Simulation summary

- Sr3CaZn2 in P4/mmm, (110) surface, 5.5 Å film: r²SCAN+SOC E_surf 0.49 J/m^2